Computed values

WMo2SnTe8 in Pm, no. 6 by PBE+D3(BJ) -> DOS near E_F (about ±0.4 eV) 0.459 states/eV per atom
V2Mn in P-3m1, no. 164, Fe-on-Mn substitution, 1/9 substitution by LDA -> DOS near E_F (about ±0.4 eV) 0.858 states/eV per atom
WRe2 in P-3m1, no. 164 by GGA-PBEsol -> DOS near E_F (about ±0.4 eV) 0.861 states/eV per atom
Pt2Ga3 in P-3m1, no. 164, Cu-on-Pt substitution, 1/12 substitution by GGA-PBEsol (remark: doubtful) -> DOS near E_F (about ±0.4 eV) 0.230 states/eV per atom
ZrGeSi in F222 by GGA-PBE -> DOS near E_F (about ±0.4 eV) 0.334 states/eV per atom
SnGe9 in Cm, no. 8, Si-on-Ge substitution (site 8 of 9), 1/27 substitution by r²SCAN -> DOS near E_F (about ±0.4 eV) 0.039 states/eV per atom
ThTiB4 in Cmmm, neutral Th vacancy, 24-atom cell by GGA-PBEsol -> DOS near E_F (about ±0.4 eV) 0.359 states/eV per atom
Pt2TiAl6 in C2/m, no. 12, Pb-on-Al substitution (4-fold site), 1/24 substitution by r²SCAN -> DOS near E_F (about ±0.4 eV) 0.556 states/eV per atom
Pt3ZnS4O2 in Amm2, no. 38 by WC -> DOS near E_F (about ±0.4 eV) 0.182 states/eV per atom
TiInO3 in R3c by LAK -> DOS near E_F (about ±0.4 eV) 0.418 states/eV per atom, spin polarization near E_F 78.14 %, highest spin moment of any atom 0.659 μB
TaWSSe3 in P3m1, no. 156 by rVV10 (remark: doubtful: the average over energy may be far from the value at the Fermi level itself, and can even change the other way) -> DOS near E_F (about ±0.4 eV) 0.361 states/eV per atom
TaMoSe4 in P-6m2, no. 187, neutral Mo vacancy defect, 24-site supercell by rev-vdW-DF2 -> DOS near E_F (about ±0.4 eV) 0.701 states/eV per atom
SrRuO3 in Cmcm, neutral O vacancy (4-fold site), 30-atom cell by LDA -> DOS near E_F (about ±0.4 eV) 0.635 states/eV per atom
Ti2CSn MAX phase in P63/mmc, no. 194, vanadium-on-Ti substitution, biaxially strained by +1.6% in the ordered crystal's own (0001) plane, 1 out of 16 by GGA-PBEsol -> DOS near E_F (about ±0.4 eV) 0.534 states/eV per atom
WCu in P4/mmm, no. 123, neutral H interstitial, 32-site supercell by GGA-PBE -> DOS near E_F (about ±0.4 eV) 0.655 states/eV per atom
Nb3S4 in P63/m, no. 176, neutral Nb self-interstitial, 28-site supercell by GGA-PBEsol -> DOS near E_F (about ±0.4 eV) 0.437 states/eV per atom
SnGe2Sb2Te6 in Cm, no. 8, neutral Sb self-interstitial, 33-site supercell by LDA (remark: doubtful) -> DOS near E_F (about ±0.4 eV) 0.371 states/eV per atom
hafnium disilicide in C2/c, no. 15, Al-on-Si substitution (next to 4 Hf and 4 Si), 1/20 substitution by r²SCAN -> DOS near E_F (about ±0.4 eV) 0.197 states/eV per atom
spinel CuTi2S4, Cl-on-S substitution, x_Cl = 12.5% by GGA-PBEsol (remark: doubtful) -> DOS near E_F (about ±0.4 eV) 0.612 states/eV per atom
TiPtS4 in P-3m1, no. 164 by GFN1-xTB (tight binding) (remark: doubtful: it relaxed to a cell whose proportions differ from the given one's by over 8%) -> DOS near E_F (about ±0.4 eV) 0.565 states/eV per atom
AlCu in P4/mmm, no. 123, neutral Cu vacancy defect, 32-site supercell by r2SCAN+rVV10 -> DOS near E_F (about ±0.4 eV) 0.265 states/eV per atom
α-ThSi2-type lanthanum disilicide in I41/amd, no. 141, Sr-on-La substitution, 1/10 substitution by r2SCAN+SOC -> DOS near E_F (about ±0.4 eV) 0.410 states/eV per atom
W2CSi in P63/mmc by GGA-PBE -> DOS near E_F (about ±0.4 eV) 0.533 states/eV per atom
rutile vanadium dioxide in P42/mnm, no. 136, Al-on-vanadium substitution, 1/8 substitution by r²SCAN -> DOS near E_F (about ±0.4 eV) 0.430 states/eV per atom, spin polarization near E_F 99.13 %, total spin moment m_s of the cell 6 μB, highest spin moment of any atom 1.137 μB